Calculated properties

1. ReCs$_{3}$O$_{5}$ (space group Cmcm, no. 63): r2SCAN+rVV10 shear modulus of elasticity 17 GPa, tensile modulus 44 GPa
2. Pb$_{3}$Cd$_{3}$La$_{2}$ (space group Pmmm, no. 47): PBE net magnetic moment μ 0.00 Bohr magnetons per atom
3. MnKTe$_{2}$ (space group I$\bar{4}$m2, no. 119): PBE max. atomic moment 3.83 μ_B, μ_0M_s 0.35 T, abs(P(E$_{F}$)) 100 %, energy by which FM order is favored over the best competing order 61 meV per magnetic atom
4. Li2SnBr6 (space group R-3): vdW-DF3-opt2 density 4.30 g/cm^3, decomposition energy ΔE$_{d}$ (compound minus competing phases) -29 meV/atom